Calculated properties

Within HSE06 on r2SCAN geometries, an In atom (bonded to 5 O; 3.35 Å from the defect) at an O vacancy holding one H (charge +1; as H on metal; the missing O was bonded to 1 Ga and 3 Zn; nearest metals Zn at 1.8 Å, Zn at 1.9 Å, Zn at 2.6 Å, Ga at 3.0 Å and In at 3.4 Å) in non-crystalline InGaZnO4 (remark: such values missed their lab check, which had only other elements; a learned potential made the glass; the sign means little, as η is near 1) is found to have a C_Q (e²qQ/h) of ¹¹⁵In of -98 MHz.